1. Sr3ZnTa2O9 in P-3m1, trigonal: DFT-LDA (remark: doubtful: it includes the strain energy of another functional's geometry) formation enthalpy -3.17 eV/atom